Computed values

formula, method, remark, result
Al(CH3)F2* → AlF2* + CH3* on Rh(211), harmonic transition-state theory on optB88-vdW//rev-vdW-DF2, the same calculation in rev-vdW-DF2 missed its lab check on barriers, log10 k_fwd (s⁻¹) at 200 °C 12.4; log10 k_fwd (s⁻¹) at 300 °C 12.4; log10 k_fwd (s⁻¹) at 400 °C 12.4; log10 of the reverse reaction rate per site in s⁻¹ at unit coverages and 300 °C 7.8; common logarithm of the reaction probability per molecule striking the surface from the gas at 300 °C 0.0
CH2C(O)CHC(CH2)O* → CH2C(O)CHC(CH)O* + H* on Mo(111), harmonic transition-state theory on r2SCAN+rVV10//rev-vdW-DF2, the same calculation in rev-vdW-DF2 missed its lab check on barriers, log10 k_fwd (s⁻¹) at 200 °C 3.5; log10 k_fwd (s⁻¹) at 300 °C 5.1; log10 k_fwd (s⁻¹) at 400 °C 6.3; log10 of the reverse reaction rate per site in s⁻¹ at unit coverages and 300 °C 4.0
the reaction CH2CH(C)C(CCH)CHC* → CH2CHC(CCH)CHC* + C* on Ru(10-15), harmonic transition-state theory on rev-vdW-DF2, this method missed its lab check on barriers, log10 k_fwd (s⁻¹) at 200 °C 7.8; log10 k_fwd (s⁻¹) at 300 °C 8.9; log10 k_fwd (s⁻¹) at 400 °C 9.6; log10 of the reverse reaction rate per site in s⁻¹ at unit coverages and 300 °C -0.9
surface reaction CH2N_ads → HCN_ads + H_ads on C54-type TiSi2(131) terminated by both Si and Ti atoms (axis convention a < b < c), harmonic transition-state theory on optB88-vdW//rev-vdW-DF2, the same calculation in rev-vdW-DF2 missed its lab check on barriers, log10 k_fwd (s⁻¹) at 200 °C 1.4; log10 k_fwd (s⁻¹) at 300 °C 3.4; log10 k_fwd (s⁻¹) at 400 °C 4.9
C2H6(a) → 2 CH3(a) over the Co/Si-terminated CoSi2(110) facet, harmonic transition-state theory on optB88-vdW//rev-vdW-DF2, the same calculation in rev-vdW-DF2 missed its lab check on barriers, log10 k_fwd (s⁻¹) at 200 °C -14.8; log10 k_fwd (s⁻¹) at 300 °C -10.3; log10 k_fwd (s⁻¹) at 400 °C -7.1; log10 of the reverse reaction rate per site in s⁻¹ at unit coverages and 300 °C -10.5; common logarithm of the reaction probability per molecule striking the surface from the gas at 300 °C -21.8
bond scission in SiHI2* yielding SiHI* + I* on hexagonal MoSi2(10-11) terminated by Si atoms, harmonic transition-state theory on RPBE//rev-vdW-DF2, the surface itself rearranges; an adsorbate has partly split, log10 k_fwd (s⁻¹) at 200 °C 12.1; log10 k_fwd (s⁻¹) at 300 °C 12.2; log10 k_fwd (s⁻¹) at 400 °C 12.3
reaction Pt(cyclo[CCHCHCHCH])(CH3)3* → Pt(CH3)3* + cyclo[CCHCHCHCH]* on Si-terminated PtSi(011) (axes b < a < c), harmonic transition-state theory on optB88-vdW//rev-vdW-DF2, the same calculation in rev-vdW-DF2 missed its lab check on barriers, log10 k_fwd (s⁻¹) at 200 °C 5.8; log10 k_fwd (s⁻¹) at 300 °C 7.2; log10 k_fwd (s⁻¹) at 400 °C 8.1; log10 of the reverse reaction rate per site in s⁻¹ at unit coverages and 300 °C 1.8
reaction Al(CH3)2(Cp)* → Al(CH3)(Cp)* + CH3* on Al-terminated θ-CuAl2(001), harmonic transition-state theory on r2SCAN+rVV10//rev-vdW-DF2, the same calculation in rev-vdW-DF2 missed its lab check on barriers, log10 k_fwd (s⁻¹) at 200 °C 11.1; log10 k_fwd (s⁻¹) at 300 °C 11.5; log10 k_fwd (s⁻¹) at 400 °C 11.7; common logarithm of the reaction probability per molecule striking the surface from the gas at 300 °C 0.0